Simulation summary

We ran TM on the (100) surface of tetragonal SrMgPt2Sn (No. 119) (6.5 Å slab) and found that its work function φ is 3.62 eV.

We ran DFT-r2SCAN on neutral antisite Hf on the Ti sublattice in a sheet of HfTi2Te6 (cell size N_atoms = 36) and found that its work function φ is 4.97 eV.

When the (110) surface of tetragonal W2IrPt (No. 123) (5.8 Å slab) is calculated with DFT-HSE06, the work function φ is 4.72 eV.

We ran HSEsol on a slab model of the (110) surface of Ti3W2Zn (with a thickness of about 9 Å) and found that its work function φ is 4.88 eV.